With GGA-PBEsol, we obtain for a LaPtAlSi2(1 0 0) slab (I4mm) (6.5 Å film) a vacuum work function of 4.02 eV.

Calculations on a TiCoSi(0 1 0) slab (P21/m) (7.3 Å film) with r2SCAN meta-GGA yield a vacuum work function of 4.55 eV.